Calculated properties

Task: estimate the rMS-RPBEl result for BiBa2SbO6 (R-3).
Answer: hole mass (harmonic mean over directions) 0.785 m_e